DFT results

Calculations on an O atom (neighbours Ga at 1.87 Å (which has 4 O), Ga at 1.94 Å (5 O), In at 2.23 Å (7 O), In at 2.29 Å (6 O)) in amorphous In-Ga oxide (In:Ga = 1:1) (defect-free, quenched sample 4, 1 eV broadening, energy scale calibrated to ZnO's measured peak) with LAK with a full core hole on r2SCAN geometries (remark: such values missed their lab check; a learned potential made the glass) yield a X-ray absorption onset E_onset at the O K edge (0.25 Mb criterion) of 532.84 eV, an intensity-weighted mean energy of the O K-edge absorption (528–548 eV) of 538.54 eV, an oxygen K-edge absorption peak energy (1st of 3 peaks) of 534.4 eV, an O K-edge absorption peak energy (2nd of 3 peaks) of 538.1 eV and a photon energy at the 3rd of 3 O K-edge absorption maxima of 542.9 eV.
With LAK ΔSCF on r2SCAN geometries, we obtain for an O atom (bonded to 2 Hf at 2.00 Å and 1 Ti at 2.04 Å; 2.9 Å from the defect's centre; 2.0 Å into the amorphous HfO2 from the electrode's outer plane) at O on N's site (in the electrode's outer plane) in a stack of non-crystalline HfO2 confined between the (001) faces of two TiN electrodes (remark: atoms' shifts narrowly missed their lab check; one small model of the interface; the stack has a lower, rebuilt form) an O 1s core-level shift (CLS) referenced to the same atom in the defect-free cell of 0.09 eV.
Calculations on SiH3I* → SiH2I* + H* on C49 TiSi2(021) (Si-terminated, a < c < b setting) with rev-vdW-DF2 (remark: this method missed its lab check; it probably has a faster way to split; further bonds break past the saddle) yield an ETS − EIS, with the adsorbed reactant as initial state of 0.00 eV and a transition-state energy referenced to the vapour-phase reactant of -0.39 eV.
With r2SCAN+rVV10, we obtain for gallium-doped Hf0.5Zr0.5O2, monoclinic P21/c polymorph, 6.25% cation-site substitution, 1.56% of O sites vacant as compensation (polar-phase (111) in-plane lattice, ε∥ = +2%, this phase in its lowest-energy epitaxial orientation, single quasirandom Hf15Zr15Ga2O63 supercell) an effective coordination number of O of 3.3 and an average first-shell bond length of O of 2.115 Å.
With transition-state theory on optB88-vdW//r2SCAN+rVV10, we obtain for the reaction N-H* + Ru(cymene)(chd) → N-Ru(chd)(cymene·H)* (Ru(cymene)(chd) = (1,3-cyclohexadiene)(p-cymene)ruthenium) on amorphous Si3N4, surface groups: 4.3 NH2/nm² + 4.3 NH/nm² (10 Pa gas pressure, 1.16 nm² cell) (remark: r2SCAN+rVV10 missed its lab check on sticking probabilities; a lower path may exist; crowded by its periodic images; its edge-sharing tetrahedra may be unusually reactive; one patch of a glass that a learned potential made; the saddle may be that of another motion; the slab has a lower form; with estimated vibrations) a base-10 logarithm of the unimolecular rate constant from the adsorbed state in s⁻¹ at 250 °C of -1.2.
Calculations on gaseous BH(CO) (name: carbonylhydridoboron) with binary-encounter-Bethe (BEB) theory on Hartree-Fock orbitals with an ωB97M-V threshold (remark: not checked against measurements) yield a peak total electron-impact ionisation cross-section of 5.01 Å² and an electron energy E_max at peak ionization cross section of 80 eV.
Calculations on the aqueous-phase reaction of HF with SiH(OH)2-SiH3 (Si cluster model) that breaks the Si-Si bond (1 M etchant, 3 more waters treated explicitly, associative channel, distinct from the lowest-lying path found) with ωB97M-V/C-PCM//B3LYP-D4 (remark: this method missed its lab check) yield an effective activation Gibbs energy at 25 °C (maximum rise above the lowest preceding minimum, reactants included) of 89.9 kJ mol⁻¹.
With r2SCAN+rVV10//rev-vdW-DF2, we obtain for SiO(ads) on Al-terminated CuAl2(001), θ phase (remark: the same calculation in rev-vdW-DF2 missed its lab check on binding energies) a harmonic Gibbs free energy of adsorption at 10 Pa and 200 °C of -1.73 eV, a harmonic Gibbs free energy of adsorption at 10 Pa and 300 °C of -1.47 eV and a harmonic Gibbs free energy of adsorption at 10 Pa and 400 °C of -1.22 eV.
With HSE06-D3(BJ)//r2SCAN+rVV10 with a CCSD(T) cluster correction, we obtain for the reaction O-H* + BMe3 → O-BMe2* + CH4 (first ligand exchange) on α-cristobalite SiO2(101) with 4.9 single silanols per nm² (1.63 nm² cell) (remark: r2SCAN+rVV10 missed its lab check on barriers) a forward barrier from the adsorbed state of 1.10 eV, an energy of the activated complex with the isolated reactants taken as zero of 0.68 eV, a reverse activation energy relative to the adsorbed products of 2.43 eV and an overall energy barrier including desorption (largest rise from any state to a subsequent one) of 1.10 eV.
Calculations on an H atom (of a hydroxyl; nearest O at 0.977 and 1.87 Å; its O has Ga at 1.90 Å (which has 4 O), Zn at 2.10 Å (5 O)) at interstitial H (charge -1; as a hydroxyl; nearest metals Ga at 2.3 Å, In at 2.4 Å, In at 2.6 Å, Zn at 2.7 Å and In at 2.7 Å) in amorphous In-Ga-Zn-O (In:Ga:Zn = 4:1:1) with LAK on r2SCAN geometries (remark: such values missed their lab check, which had only other elements; a learned potential made the glass; metals trap two of the electrons, and in HSE06 such forms are almost never as stable as charge +1) yield a ²H quadrupole coupling constant C_Q of 0.250 MHz and an EFG tensor asymmetry of 0.04.
Calculations on a metal with a share of the trapped electrons at interstitial H (charge -1; with two electrons trapped on metals) in indium zinc oxide (amorphous, 1 In per 2 Zn) with HSE06 ΔSCF on r2SCAN geometries (remark: not checked against measurements; a learned potential made the glass; most sites may ionize in a larger cell; some sites include a lasting rearrangement of the glass; most sites are probably less stable than at charge +1) yield an In 3d binding energy shift scatter (1σ, 9 sites where the selected atom is In) of 0.30 eV.
With rev-vdW-DF2, we obtain for outward hydrogen transport at the (111)-oriented iridium surface (most weakly bound atom of a 15.5 atoms/nm² H adlayer (9 per cell), the rest remaining adsorbed, from its most stable site at a depth of 2.15–4.3 Å to its most stable subsurface site within 2.15 Å of the surface) (remark: not checked against measurements) an overall barrier height excluding zero-point energy of 0.29 eV, a zero-point vibrational energy (ZPVE) correction to the barrier height of 0.13 eV and a prefactor of the rate constant at 300 °C of 3.7e+12 s⁻¹.
With r2SCAN on r2SCAN+rVV10 geometries, we obtain for one CO2 molecule in methylated silica glass (SiCOH) with equal numbers of methyl groups and Si atoms (simulation cell Si22C22O33H66) (lowest-energy site in one cell, centered 2.34 Å from the nearest atom of the pristine glass, shortest contact O–H 2.45 Å) (remark: not checked against measurements; the glass is a bond-switching model) an energy of solution from the gas phase (negative if energetically favourable) of -0.10 eV.
With HSE06, we obtain for Ti at an interstitial site (Ti_{i}) in monoclinic Al7N8Sc (space group #8) (alloy with an ordered atomic arrangement) (remark: a lower state may be missing; a further charge may be stable; this method missed its lab check) a max. stable charge state q of 4 e.
With ωB97X-D3(BJ), we obtain for the gas-phase protolysis Al(N(CH3)2)3 + CH3OH → Al(N(CH3)2)2(CH3O) + HN(CH3)2 a length of the reacting Al–N bond in the first reactant of 1.78 Å, a Mayer bond order (MBO) of the reactive Al–N bond in the first reactant of 1.11, an Al Hirshfeld charge (first reactant) of 0.58 e, a H–O bond length (reacting bond, second reactant) of 0.96 Å and a Mayer bond order (MBO) of the reactive H–O bond in the second reactant of 0.98.
Calculations on the post-reactive complex for Al(CH3)2Cl + SiH4 → Al(SiH3)(CH3)2 + HCl (silylation, gas phase) (singlet spin state) with ωB97X-D3(BJ) yield a length of the Al–Cl bond that is cleaved in the reaction of 2.66 Å, an Al-Cl Mayer bond order (bond broken by the reaction) of 0.28, a length of the H–Si bond that is cleaved in the reaction of 2.82 Å, a H-Si Mayer bond order (bond broken by the reaction) of 0.02, an Al–Si separation for the bond created by the reaction of 2.46 Å and an aluminum-silicon bond order from Mayer analysis for the bond that the reaction forms of 0.84.